Calculated properties

Compound & Symmetry & Method & Energy relative to the P$\bar{6}$2m ordering [meV/atom] \\
\hline
NbMoC$_{2}$ & P$\bar{6}$ & DFT-r2SCAN & 0.595 \\